Calculated properties

| compound | system | functional | ionisation energy [eV] |
|---|---|---|---|
| rhombohedral aluminum carbide | (101̄1) surface, 14.4 Å slab | HSE | 4.84 |
| orthorhombic zinc monoarsenide | (100) surface, 8.6 Å slab | PBEsol+U | 5.08 |